We ran r²SCAN-D4//ωB97X-D3(BJ) on the gas-phase oxidative addition Rh(EtCp) + NH3 → RhH(EtCp)(NH2) (remark: the same calculation in ωB97M-V missed its lab check on activation energies) and found that its TS enthalpy relative to isolated reactants (triplet surface, T = 298 K) is -34.6 kJ/mol.
We ran r²SCAN+rVV10 on a single Pd adatom on Cu(111) (remark: this method missed its lab check on barriers) and found that its minimum activation energy for surface diffusion by hopping is 0.045 eV.
We ran DFT-PBEsol on the band of the Al-N stretch of NH2 bonded to Al and Hf (mixed with the motion of the slab's own bonds; one mode per cell) at the reacting site after the step N-H* + Hf(NMe2)4 → N-Hf(NMe2)3* + HNMe2 on NH2/H-terminated AlN(10-10) (one NH2 on each surface Al, one H on each surface N) (0.9 nm² supercell) (remark: not checked against measurements; the product may have lower forms; rough, from few k-points) and found that its infrared intensity per cell, sum of the two in-plane polarizations is 25 km/mol.
When a Ca dopant on a Si site in 4H-silicon carbide (P63mc) (site 2a, first coordination shell 4 × C, average site–C distance 1.88 Å) is calculated with DD-RSH-CAM, the ε(0/+1) − Ev is 0.75 eV, the Ec − ε(0/+1) is 2.58 eV, the ε(-1/0) − Ev is 1.18 eV, the Ec − ε(-1/0) is 2.16 eV, the ε(-2/-1) − Ev is 1.74 eV and the Ec − ε(-2/-1) is 1.59 eV.